Calculated properties

When InRuCa3P4 (space group P21/m) is calculated with r2SCAN, the heat of formation is -0.9 eV/atom.

When Zr2RuIrB4 (space group Pmn21) is calculated with r2SCAN, the volumetric mass density is 9.34 g/cm3, the decomposition energy ΔEd (compound minus competing phases) is 82 meV atom⁻¹, the cohesion energy is 6.99 eV/atom and the total density of states (TDOS) at EF is 0.35 per eV per atom.

We ran r2SCAN on the (01-1) surface of SrLa3Mn3AlSi4B12 (space group P1) and found that its surface energy σ is 1.3 J/m².

We ran HSE06 on PdLaSb (space group F-43m) and found that its theoretical VBM–CBM gap is 0.6 eV.

We ran HSE06 on OsNdSr2O6 (space group C2/m) (remark: 4f levels left out) and found that its theoretical VBM–CBM gap is 2.2 eV.

We ran r²SCAN+rVV10 on In2PtSe5 (space group P-1) and found that its heat of formation is -0.5 eV/atom.

We ran r²SCAN+D4 on S (space group P21/c) and found that its net magnetization is 0.0 μB per atom.

When RhCo3Si2 (space group P21/m) is calculated with r2SCAN, the volumetric mass density is 8.08 g/cm3, the decomposition energy ΔEd (compound minus competing phases) is 40 meV atom⁻¹, the cohesion energy is 5.24 eV/atom and the total density of states (TDOS) at EF is 0.49 per eV per atom.

When Zr3DyN2 (space group P63/mmc) is calculated with r2SCAN (remark: 4f moments left out), the site magnetic moment (max.) is 0.28 Bohr magnetons, the magnetization is 0.00 T, the absolute DOS spin polarization at EF is 0.00 % and the energy gain of the FM state over the most stable alternative spin configuration is -4.7 meV per magnetic atom.

We ran PBEsol+DMFT at 600 K with U = 5.9 eV on NiLuO2 (space group C2/m) (u: 5.9, double counting: following, bands: pbesol, kelvin: 600) and found that its magnetic-ion contribution to the states at the poorer edge of the DMFT gap (0 if there is no gap or a wide band sets it) is 80 %.

When VRhO4 (space group P43) is calculated with HSE06, the theoretical VBM–CBM gap is 1.6 eV.

We ran r2SCAN on the CdRaO2(112) surface (space group I4/mcm) and found that its surface energy σ is 0.5 J/m².

When Os2RuO6 (space group P42/mnm) is calculated with r2SCAN, the volumetric mass density is 10.08 g/cm3, the decomposition energy ΔEd (compound minus competing phases) is -4 meV atom⁻¹, the cohesion energy is 5.52 eV/atom and the total density of states (TDOS) at EF is 0.38 per eV per atom.

When Ba2CuZrN3 (space group Pmma) is calculated with r²SCAN+rVV10, the heat of formation is -1.1 eV/atom.

We ran r2SCAN on Ti2Zn3N4 (space group P21/c) and found that its atomic volume is 12 Å3/atom.

We ran r2SCAN on V12Nb4SiB9 (space group P4/mcc) and found that its atomic volume is 11 Å3/atom.